| crystal | symmetry | case | method | remark | result | observed |
|---|---|---|---|---|---|---|
| barium metaniobate | Pbam, orthorhombic | (100) surface, 6.1 Å film | DFT-HSE06 | - | ionisation energy 6.63 eV | - |
| Pt₂HfS₆ | R3̄, rhombohedral | sheet, 2 layers | vdW-DF3-opt1 | - | conduction-band effective mass 0.87 mₑ | - |
| indium(III) chloride | C2/m, monoclinic | - | PET-OMat-S+D3(BJ) (machine-learned potential) | - | formation energy from the elements -1.42 eV atom⁻¹ | formation enthalpy = -128.4 kcal/mol (298 K) |
| Ru₅TaSi₄ | P4/mmm, tetragonal | (101) surface, 5.7 Å film | DFT-PBEsol | - | N(E) within ~0.2 eV of E_F 0.852 states/eV per atom | - |
| MoSi3C4 | Cm | - | DFT-PBEsol | - | average volume per atom 11.0 A^3/atom | - |
| rhombohedral BiFeO3 | R3c | Re substituting for Fe, 1 in 8 | DFT-r2SCAN | doubtful: the moment doesn't fit the electron count, so bands are partly filled on this k-mesh | theoretical largest spacing between adjacent energy levels near the Fermi level 0.959 eV; theoretical energy separation between the highest filled and lowest empty states 0.000 eV | - |
| Ni₃Ru₃CuMo | Pmm2, orthorhombic | - | vdW-DF2 | - | formation energy from the elements 0.05 eV atom⁻¹ | - |
| Al₁₁Cu₅ | P4mm, tetragonal | point defect Cd_Al (site 7 of 7), 4.55% Cd | DFT-HSE06 | - | N(E) within ~0.4 eV of E_F 0.285 states/eV per atom | - |
| Ni₂PtSi₄ | R3̄m, rhombohedral | (112̄0) surface, 9.2 Å film | SCAN+rVV10 | doubtful | N(E) within ~0.2 eV of E_F 0.259 states/eV per atom | - |
| Ni₇Pd₃ | C2/m, monoclinic | (100) surface, 6.4 Å film | PBEsol+DMFT | - | largest long-lived d-shell local moment in the paramagnetic state 0.804 Bohr magnetons; max. instantaneous d moment 1.042 Bohr magnetons; quasiparticle mass enhancement factor m*/m_b 3.888 | - |
| MoTi₄N₄ | I4/m, tetragonal | (100) surface, 6.6 Å film | DFT-r2SCAN | - | γ_surf 2.46 J/m2 | - |
| Pt₂ScSi | Cmcm, orthorhombic | (110) surface, 3.4 Å film | DFT (LDA) | doubtful: it includes the strain energy of another functional's geometry | γ_surf 1.76 J/m2 | - |